At the r2SCAN0 level, RbTlCu₂H₄ in F4̄3m, no. 216 shows a computed Eg of 3.15 eV.
At the HSE06+D3 level, C₁₄H₁₄N₄O₆ in P1̄, no. 2 (+2.4% [010] uniaxial strain) shows a computed Eg^dir of 3.571 eV, a strain energy of 0.139 meV/atom and a stress along the uniaxial loading direction (positive for tension) of 0.396 GPa.
According to mBEEF, Co₆BSiGe in P6̄, no. 174 (FM spin arrangement) has a computed Eg of 0.00 eV.
According to r²SCAN, Hf₅Mn₄Fe in P4/mmm, no. 123 (remark: doubtful) has a cell volume per atom of 17.6 Å^3/atom.